Simulation summary

When Cu3(AsO4)2 (copper(II) orthoarsenate) (#2) is calculated with r2SCAN meta-GGA, the magnetic moment is 0.00 μB/atom.
When MgPd2Au (I4/mmm) is calculated with r2SCAN meta-GGA, the magnetic moment is 0.00 μB/atom.
When SrGd2O4 (#62) is calculated with HSE06 hybrid DFT, the magnetic moment is 0.00 μB/atom.
We ran r2SCAN meta-GGA on PdPt8Sn7S8 (#1) and found that its magnetic moment is 0.00 μB/atom.